## Mo3Al (space group Pm-3n), random substitution of molybdenum by aluminum, 12.0 per 100 lattice sites, or 16% of the Mo sites
r2SCAN on PBEsol geometries results
density of states at the Fermi level: 0.51 states/(eV atom)

## the gas-phase reaction VOI3 → VOI2 + I
CCSD(T)//PBE0-D3(BJ) results
bond dissociation enthalpy at 298 K: 198.8 kJ/mol

## gas-phase reaction SiCl(OH)2⁻ → SiCl(OH) + OH⁻
ωB97M-V//ωB97X-D3(BJ) results
remark: not checked against measurements
dissociation energy at 0 K: 3.71 eV

## NH2⁻ formation from gaseous AlF(NH2)2 by electron-induced ion-pair dissociation, leaving AlF(NH2)⁺
ωB97M-V//ωB97X-D3(BJ) results
remark: not checked against measurements
thermochemical threshold energy at 0 K: 11.48 eV